DFT results

Compound  Space group  Method  Electron MFP at room temperature from r²SCAN [nm]
zeta-phase Ta4C3  -  phonons alone in r2SCAN, at 300 K  9.3
orthorhombic ordered Ta0.75Nb0.25C  #65  phonons alone in r2SCAN, at 300 K  3.6
orthorhombic Y2ZnS (yttrium zinc sulfide)  #63  phonons alone in r2SCAN, at 300 K  3.5
Ta3Se  P4/nmm  phonons alone in r2SCAN, at 300 K  5.0
Sr4Cd3Tl  I4/mmm  phonons alone in r2SCAN, at 300 K  6.5
Ti2AlC MAX phase  P63/mmc  phonons alone in r2SCAN, at 300 K  15.7
orthorhombic La-Ni compound La5Ni6  #65  phonons alone in r2SCAN, at 300 K  2.2
monoclinic Zr2TaC3 (zirconium tantalum carbide)  #12  phonons alone in r2SCAN, at 300 K  7.7
orthorhombic Mg-Au-Hg compound Mg4AuHg  #26  phonons alone in r2SCAN, at 300 K  15.9
tetragonal Zr4CuAs (zirconium copper arsenide)  #97  phonons alone in r2SCAN, at 300 K  2.4
cubic Au-Bi compound AuBi2  #205  phonons alone in r2SCAN, at 300 K  6.1
tetragonal CaPd5Si (calcium palladium silicide)  #123  phonons alone in r2SCAN, at 300 K  29.2